Computed values

Crystal & Space group & Functional & Remark & Formation energy from the elements [eV per atom] \\
\hline
Zn$_{3}$Zr$_{2}$Hf & P4/mmm & r2SCAN+rVV10 & - & -0.30 \\
Rb8SeSTe2 & P2/m & PBEsol & - & -1.00 \\
ordered Hf$_{1.5}$Zr$_{0.5}$Al & P-3m1 & PBEsol & - & -0.30 \\
Cd$_{8}$ZnBeS$_{4}$Te$_{6}$ & Pm & PBEsol & - & -0.44 \\
Pt$_{3}$FeV$_{2}$Ti$_{6}$N$_{3}$ & C2/m & r2SCAN & - & -1.17 \\
In$_{2}$Al$_{3}$Y$_{3}$N$_{8}$ & P2/m & r2SCAN & - & -1.07 \\
CaRu2CP & Cmcm & r2SCAN & - & -0.60 \\
Na$_{2}$LiBa$_{3}$SbBi$_{2}$ & Amm2 & HSE06 & - & -0.96 \\
Rh8FeCo & Cmmm & MACE-MPA-0 (machine-learned potential) & - & 0.01 \\
ScY$_{5}$AsS$_{5}$ & P1 & HSE06 & - & -2.11 \\
ZrSiSe$_{4}$ & I4$_{1}$/a & r2SCAN & - & -0.81 \\
Bi$_{3}$Pu$_{4}$Sb & Pm-3m & PBEsol & doubtful & -0.51 \\